Calculated properties

Within CCSD(T)//ωB97X-D3(BJ), the gas-phase dissociation B(SMe)3 → B(SMe)2 + SMe (remark: not checked against measurements) is found to have a dissociation energy at 0 K of 4.24 eV.
the splitting of TeI(g) into atomic tellurium and atomic iodine was studied in CCSD(T)//ωB97X-D3(BJ) (remark: not checked against measurements), where its dissociation energy at 0 K equals 1.70 eV.
the reaction ScBr$_2$(NH$_2$)(g) → ScBr$_2$(g) + NH$_2$(g) was studied in PBE0-D3(BJ)//ωB97X-D3(BJ) (remark: not checked against measurements), where its dissociation energy at 0 K equals 4.30 eV.
Within PBE0-D3(BJ)//ωB97X-D3(BJ), the gas-phase dissociation SiMe2(OH)2 → SiMe2(OH) + OH (remark: not checked against measurements) is found to have a dissociation energy at 0 K of 5.50 eV.
the gas-phase dissociation NEt2 → NEt + C2H5 (parent molecule: diethylaminyl radical) was studied in B2GP-PLYP-D3(BJ)//ωB97X-D3(BJ) (remark: not checked against measurements), where its dissociation energy at 0 K equals 3.05 eV.
Within PBE0-D3(BJ)//ωB97X-D3(BJ), the gas-phase dissociation BCl(NEtMe) → B(NEtMe) + Cl (remark: not checked against measurements) is found to have a dissociation energy at 0 K of 4.03 eV.
the splitting of a free GeH$_2$Cl molecule into neutral GeHCl and H fragments was studied in ωB97M-V//ωB97X-D3(BJ) (remark: not checked against measurements), where its dissociation energy at 0 K equals 1.84 eV.
Within PBE0-D3(BJ)//ωB97X-D3(BJ), the reaction Co(SiCl$_3$)(CO)$_2$(g) → Co(CO)$_2$(g) + SiCl$_3$(g) (remark: not checked against measurements; the double hybrid and the other functionals disagree; a ground state's spin is unsure) is found to have a dissociation energy at 0 K of 2.16 eV.
the gas-phase dissociation HfCl3(SMe) → HfCl3 + SMe was studied in r²SCAN-D4//ωB97X-D3(BJ) (remark: not checked against measurements), where its dissociation energy at 0 K equals 3.81 eV.
Within B2GP-PLYP-D3(BJ)//ωB97X-D3(BJ), the splitting of a free SnF(NH$_2$)$_2$ molecule into neutral Sn(NH$_2$)$_2$ and F fragments (remark: not checked against measurements) is found to have a dissociation energy at 0 K of 3.05 eV.
the gas-phase dissociation Al(MeCp)Me → Al(MeCp) + CH3 was studied in PBE0-D3(BJ)//ωB97X-D3(BJ) (remark: not checked against measurements), where its dissociation energy at 0 K equals 1.13 eV.
the splitting of a free BCl$_2$I molecule into neutral BCl$_2$ and I fragments was studied in CCSD(T)//ωB97X-D3(BJ) (remark: not checked against measurements), where its dissociation energy at 0 K equals 3.36 eV.
the gas-phase dissociation Al(CF3)Cl → Al(CF3) + Cl was studied in B2GP-PLYP-D3(BJ)//ωB97X-D3(BJ) (remark: not checked against measurements), where its dissociation energy at 0 K equals 3.40 eV.
Within B2GP-PLYP-D3(BJ)//ωB97X-D3(BJ), the gas-phase dissociation BF3(OMe2) → BF2(OMe2) + F (remark: not checked against measurements) is found to have a dissociation energy at 0 K of 7.36 eV.
the reaction GeH$_3$(OH)(g) → GeH$_3$(g) + OH(g) was studied in ωB97M-V//ωB97X-D3(BJ) (remark: not checked against measurements), where its dissociation energy at 0 K equals 4.20 eV.
the gas-phase dissociation Al(NH3) → Al + NH3 was studied in B2GP-PLYP-D3(BJ)//ωB97X-D3(BJ) (remark: not checked against measurements; a structure keeps a stray imaginary mode), where its dissociation energy at 0 K equals 0.47 eV.
the gas-phase dissociation NbCl3 → NbCl2 + Cl was studied in CCSD(T)//ωB97X-D3(BJ) (remark: not checked against measurements), where its dissociation energy at 0 K equals 4.25 eV.
Within B2GP-PLYP-D3(BJ)//ωB97X-D3(BJ), the gas-phase dissociation Al(dmae) → Al + dmae (dmae: 2-dimethylaminoethoxo) (remark: not checked against measurements) is found to have a dissociation energy at 0 K of 5.38 eV.
the splitting of a free CH$_3$Br molecule into neutral CH$_2$Br and H fragments was studied in CCSD(T)//ωB97X-D3(BJ) (remark: not checked against measurements), where its dissociation energy at 0 K equals 4.26 eV.
Within PBE0-D3(BJ)//ωB97X-D3(BJ), the gas-phase dissociation SiH2(SiMe3) → SiH2 + SiMe3 (remark: not checked against measurements) is found to have a dissociation energy at 0 K of 2.72 eV.
Within PBE0-D3(BJ)//ωB97X-D3(BJ), the gas-phase dissociation Ta(NtBu)(NH2)3 → Ta(NH2)3 + NtBu (remark: not checked against measurements) is found to have a dissociation energy at 0 K of 6.11 eV.
Within PBE0-D3(BJ)//ωB97X-D3(BJ), the gas-phase dissociation Nb(OEt)2 → Nb(OEt) + OEt (remark: not checked against measurements; a structure keeps a stray imaginary mode) is found to have a dissociation energy at 0 K of 4.95 eV.
the gas-phase dissociation SiMe3(O2CH) → SiMe2(O2CH) + CH3 was studied in r²SCAN-D4//ωB97X-D3(BJ) (remark: not checked against measurements), where its dissociation energy at 0 K equals 3.64 eV.
the splitting of a free CHFI$_2$ molecule into neutral CHFI and I fragments was studied in r²SCAN-D4//ωB97X-D3(BJ) (remark: not checked against measurements), where its dissociation energy at 0 K equals 1.94 eV.
the gas-phase dissociation FeCp(CO)2 → FeCp(CO) + CO was studied in r²SCAN-D4//ωB97X-D3(BJ) (remark: not checked against measurements), where its dissociation energy at 0 K equals 1.97 eV.
Within r²SCAN-D4//ωB97X-D3(BJ), the gas-phase dissociation BH3(PH3) → BH2(PH3) + H (remark: not checked against measurements) is found to have a dissociation energy at 0 K of 3.70 eV.
Within B2GP-PLYP-D3(BJ)//ωB97X-D3(BJ), the reaction MoCl$_2$(NH$_2$)(g) → MoCl$_2$(g) + NH$_2$(g) (remark: not checked against measurements) is found to have a dissociation energy at 0 K of 3.70 eV.
Within CCSD(T)//ωB97X-D3(BJ), the gas-phase dissociation CuCl(CO) → CuCl + CO (remark: not checked against measurements) is found to have a dissociation energy at 0 K of 1.89 eV.
the gas-phase dissociation Ta(O)H(OiPr)2 → TaO(OiPr)2 + H was studied in PBE0-D3(BJ)//ωB97X-D3(BJ) (remark: not checked against measurements), where its dissociation energy at 0 K equals 3.37 eV.
Within B2GP-PLYP-D3(BJ)//ωB97X-D3(BJ), the gas-phase dissociation Ti(NHMe)(OMe)3 → Ti(NHMe)(OMe)2 + OCH3 (remark: not checked against measurements) is found to have a dissociation energy at 0 K of 4.22 eV.
Within B2GP-PLYP-D3(BJ)//ωB97X-D3(BJ), the gas-phase dissociation MoCp2Br2 → MoCp2Br + Br (remark: not checked against measurements) is found to have a dissociation energy at 0 K of 2.62 eV.
Within PBE0-D3(BJ)//ωB97X-D3(BJ), the gas-phase dissociation RhCp(SMe2) → RhCp + Me2S (remark: not checked against measurements; a ground state's spin is unsure) is found to have a dissociation energy at 0 K of 1.37 eV.